formula; space group; method; result
K₂SrZrSe₄; P2/m; r²SCAN + SOC; "valence-band spin splitting 0.00 meV; coefficient α of the SOC-induced valence-band spin splitting 0.00 eV Å; conduction-electron spin splitting 0.00 meV; spin-splitting coefficient αCB 0.00 eV Å"
LiIn₂PaSe₄; P2/m; r²SCAN + SOC; "valence-band spin splitting 0.00 meV; coefficient α of the SOC-induced valence-band spin splitting 0.00 eV Å; conduction-electron spin splitting 0.00 meV; spin-splitting coefficient αCB 0.00 eV Å"
AgInS2; R-3m; r²SCAN + SOC; "valence-band spin splitting 0.00 meV; coefficient α of the SOC-induced valence-band spin splitting 0.00 eV Å; conduction-electron spin splitting 0.00 meV; spin-splitting coefficient αCB 0.00 eV Å"
InGa2Sb3; Cc; r²SCAN + SOC; "valence-band spin splitting 0.00 meV; conduction-electron spin splitting 0.00 meV; spin-splitting coefficient αCB 0.48 eV Å"